{"compound": "CH3CH2C* → CH3CHC* + H* on Mo(110)", "method": "harmonic transition-state theory on rev-vdW-DF2", "remark": "this method missed its lab check on barriers", "log10(k_1/s⁻¹), forward step, T = 200 °C": 9.5, "log10(k_1/s⁻¹), forward step, T = 300 °C": 10.0, "log10(k_1/s⁻¹), forward step, T = 400 °C": 10.4, "log10 of the site-normalized backward rate constant in s⁻¹ at unit coverages, 300 °C": 7.7}
{"compound": "elementary step N2O* → NO* + N* on EtCp-covered Ru(0001) (1.9 EtCp nm⁻²)", "system": "supercell area of 1.59 nm²", "method": "harmonic transition-state theory on RPBE//rev-vdW-DF2", "log10(k_1/s⁻¹), forward step, T = 200 °C": 11.7, "log10(k_1/s⁻¹), forward step, T = 300 °C": 11.9, "log10(k_1/s⁻¹), forward step, T = 400 °C": 12.1, "log10 of the site-normalized backward rate constant in s⁻¹ at unit coverages, 300 °C": -11.1, "log10(s_r) at 300 °C, with s_r the reactive sticking coefficient without blocking by the layer": -4.1}
{"compound": "the reaction NH* → H* + N* on Rh(111) precovered with 13.9 F per nm²", "system": "1.01 nm² cell", "method": "harmonic transition-state theory on RPBE//rev-vdW-DF2", "log10(k_1/s⁻¹), forward step, T = 200 °C": -7.4, "log10(k_1/s⁻¹), forward step, T = 300 °C": -3.8, "log10(k_1/s⁻¹), forward step, T = 400 °C": -1.2}
{"compound": "elementary step Ti(CH3CH(CH2)CH3)Br3* → TiBr3* + CH3CH(CH2)CH3* over γ-TiAl(110) with Al termination", "method": "harmonic transition-state theory on RPBE//rev-vdW-DF2", "log10(k_1/s⁻¹), forward step, T = 200 °C": 9.6, "log10(k_1/s⁻¹), forward step, T = 300 °C": 10.1, "log10(k_1/s⁻¹), forward step, T = 400 °C": 10.5}
{"compound": "the reaction MoO(NH)Cl2* → MoO(HCl)NCl* on Mo/N-terminated β-Mo2N(001)", "method": "harmonic transition-state theory on optB88-vdW//rev-vdW-DF2", "remark": "the same calculation in rev-vdW-DF2 missed its lab check on barriers", "log10(k_1/s⁻¹), forward step, T = 200 °C": -10.2, "log10(k_1/s⁻¹), forward step, T = 300 °C": -6.1, "log10(k_1/s⁻¹), forward step, T = 400 °C": -3.1}
{"compound": "the reaction Ir(hfac)* + O* → Ir* + CF3C(O)2CHC(CF3)O* on Ir(211)", "system": "hfac: hexafluoroacetylacetonate", "method": "harmonic transition-state theory on RPBE//rev-vdW-DF2", "remark": "the barrier may be too low, as DFT didn't follow the whole path; a much lower path may exist", "200 °C forward rate constant per site at unit coverages, log10(k/s⁻¹)": -15.7, "300 °C forward rate constant per site at unit coverages, log10(k/s⁻¹)": -10.8, "400 °C forward rate constant per site at unit coverages, log10(k/s⁻¹)": -7.4, "log10 of the site-normalized backward rate constant in s⁻¹ at unit coverages, 300 °C": -0.2}